Computed values

| Compound | Space group | System | Functional | Remark | Result |
|---|---|---|---|---|---|
| Ni8Zr7Ti | I4/mmm | - | r2SCAN | - | E_form -0.34 eV per atom |
| Li2Sc2TiRu3O12 | P1 | - | SevenNet-l3i5 (machine-learned potential) | doubtful: the cell and its end members may not have kept one structure | ΔH_mix relative to LiScTi2O6 (Pmc21) and LiScRu2O6 (Pmc21) 10.61 meV per atom |
| tetragonal TaCo2Ni | P4/mmm, No. 123 | V_{Ni} (q = 0) defect, 32-atom cell | r2SCAN | - | DOS within ~0.4 eV of EF 0.423 states/eV per atom; spin polarisation in the vicinity of the Fermi level -62.45 %; total magnetic moment per cell 6.864 μ_B; largest local magnetic moment (spin contribution) 0.671 μ_B |
| tetragonal Hf2Pt2InSb | I-42d, No. 122 | - | PBEsol | - | elastic constant C13 112.7 GPa; elastic constant C33 221.7 GPa; elastic constant C44 74.76 GPa; Poisson's ratio (Hill) 0.307; longitudinal wave velocity of the polycrystalline aggregate 4.280 km s⁻¹; S-wave velocity of the polycrystalline material 2.258 km s⁻¹ |